{"compound": "rhombohedral Ag6CrCl12 (silver chromium chloride)", "space_group": "No. 148", "method": "r2SCAN", "ρ [g/cm^3]": 4.21, "decomposition energy (negative if stable) [meV/atom]": 26, "E_coh [eV/atom]": 2.66, "Fermi-level density of states [per eV per atom]": 0.38}
{"compound": "tetragonal KAg2AsO4", "space_group": "No. 121", "method": "r2SCAN", "ρ [g/cm^3]": 5.35, "decomposition energy (negative if stable) [meV/atom]": -12, "E_coh [eV/atom]": 3.75}
{"compound": "BiScTe3", "space_group": "R3m", "method": "r2SCAN", "ρ [g/cm^3]": 6.33, "decomposition energy (negative if stable) [meV/atom]": 26, "E_coh [eV/atom]": 3.46}
{"compound": "hexagonal LuMn6AlGe5 (lutetium manganese aluminum germanide)", "space_group": "No. 183", "method": "r2SCAN", "ρ [g/cm^3]": 7.86, "decomposition energy (negative if stable) [meV/atom]": 44, "E_coh [eV/atom]": 3.86, "Fermi-level density of states [per eV per atom]": 0.31}
{"compound": "zircon-type ScPO4", "space_group": "No. 141", "method": "r2SCAN+D4", "ρ [g/cm^3]": 3.73, "decomposition energy (negative if stable) [meV/atom]": -169, "lab value": "density = 3.7 g/cm³ (tetragonal)"}
{"compound": "tetragonal ordered Sr0.5Ca0.5O", "space_group": "No. 123", "method": "r2SCAN", "ρ [g/cm^3]": 4.26, "decomposition energy (negative if stable) [meV/atom]": 55, "E_coh [eV/atom]": 5.43}
{"compound": "monoclinic Cs-K-Pt compound Cs6KPt", "space_group": "No. 15", "method": "r2SCAN", "ρ [g/cm^3]": 2.36, "E_coh [eV/atom]": 1.36, "Fermi-level density of states [per eV per atom]": 0.77}
{"compound": "cubic CoAsS", "space_group": "No. 198", "method": "r2SCAN+rVV10", "ρ [g/cm^3]": 6.47, "decomposition energy (negative if stable) [meV/atom]": 7, "E_coh [eV/atom]": 4.22, "lab value": "density = 6.275 g/cm³ (cobaltite, NiSbS type, 298 K, X-ray diffraction)"}
{"compound": "orthorhombic Y-Al-Sn compound Y3Al2Sn2", "space_group": "No. 71", "method": "r2SCAN+rVV10", "ρ [g/cm^3]": 5.26, "decomposition energy (negative if stable) [meV/atom]": 63, "E_coh [eV/atom]": 4.62, "Fermi-level density of states [per eV per atom]": 0.59}
{"compound": "tetragonal Mn-Fe compound Mn3Fe4", "space_group": "No. 139", "method": "r2SCAN", "ρ [g/cm^3]": 7.29, "decomposition energy (negative if stable) [meV/atom]": 62, "E_coh [eV/atom]": 3.99, "Fermi-level density of states [per eV per atom]": 0.75}
{"compound": "monoclinic Na2MnO3 (sodium manganese oxide)", "space_group": "No. 12", "method": "r2SCAN+U", "ρ [g/cm^3]": 4.00, "decomposition energy (negative if stable) [meV/atom]": -68}
{"compound": "LiYSn", "space_group": "P-62m", "method": "r2SCAN", "ρ [g/cm^3]": 4.99, "decomposition energy (negative if stable) [meV/atom]": 10, "E_coh [eV/atom]": 3.74, "Fermi-level density of states [per eV per atom]": 0.09}
{"compound": "rhombohedral Y9Al5S21 (yttrium aluminum sulfide)", "space_group": "No. 146", "method": "HSE06", "ρ [g/cm^3]": 3.65, "decomposition energy (negative if stable) [meV/atom]": 8}
{"compound": "PdSnS", "space_group": "P213", "method": "r2SCAN", "ρ [g/cm^3]": 7.25, "decomposition energy (negative if stable) [meV/atom]": -31, "E_coh [eV/atom]": 3.95}
{"compound": "orthorhombic ZnSnAsP", "space_group": "No. 24", "method": "r2SCAN+rVV10", "ρ [g/cm^3]": 5.10, "decomposition energy (negative if stable) [meV/atom]": 5, "E_coh [eV/atom]": 3.19}
{"compound": "tetragonal Mo3Si4 (molybdenum silicide)", "space_group": "No. 139", "method": "r2SCAN", "ρ [g/cm^3]": 6.94, "decomposition energy (negative if stable) [meV/atom]": 34, "E_coh [eV/atom]": 5.49, "Fermi-level density of states [per eV per atom]": 0.24}
{"compound": "cubic Hf-Ta-Re compound HfTaRe2", "space_group": "No. 225", "method": "r2SCAN", "ρ [g/cm^3]": 18.18, "decomposition energy (negative if stable) [meV/atom]": 7, "E_coh [eV/atom]": 7.79, "Fermi-level density of states [per eV per atom]": 0.54}
{"compound": "hexagonal Zr5Pb3Te (zirconium lead telluride)", "space_group": "No. 193", "method": "r2SCAN", "ρ [g/cm^3]": 9.55, "decomposition energy (negative if stable) [meV/atom]": 35, "E_coh [eV/atom]": 4.85, "Fermi-level density of states [per eV per atom]": 0.29}
{"compound": "Ba3Al3Si2", "space_group": "P63/mmc", "method": "r2SCAN", "ρ [g/cm^3]": 4.25, "decomposition energy (negative if stable) [meV/atom]": 35, "E_coh [eV/atom]": 3.68, "Fermi-level density of states [per eV per atom]": 0.54}
{"compound": "Ca2CdZn2S5", "space_group": "I-4m2", "method": "r2SCAN", "ρ [g/cm^3]": 3.24, "decomposition energy (negative if stable) [meV/atom]": 190, "E_coh [eV/atom]": 3.63}
{"compound": "cubic Sm2TlTe (samarium thallium telluride)", "space_group": "No. 225", "method": "HSE06", "ρ [g/cm^3]": 9.16, "decomposition energy (negative if stable) [meV/atom]": 358}
{"compound": "tetragonal Ti-Nb-Bi compound Ti2NbBi", "space_group": "No. 131", "method": "r2SCAN", "ρ [g/cm^3]": 8.73, "decomposition energy (negative if stable) [meV/atom]": 80, "E_coh [eV/atom]": 4.61, "Fermi-level density of states [per eV per atom]": 0.73}
{"compound": "tetragonal Pd-Sn-Bi compound Pd6SnBi2", "space_group": "No. 107", "method": "r2SCAN+rVV10", "ρ [g/cm^3]": 11.42, "decomposition energy (negative if stable) [meV/atom]": 32, "E_coh [eV/atom]": 4.28, "Fermi-level density of states [per eV per atom]": 0.39}
{"compound": "hexagonal Zr-Zn-Sn compound Zr5ZnSn3", "space_group": "No. 193", "method": "r2SCAN", "ρ [g/cm^3]": 7.60, "decomposition energy (negative if stable) [meV/atom]": -49, "E_coh [eV/atom]": 5.06, "Fermi-level density of states [per eV per atom]": 0.67}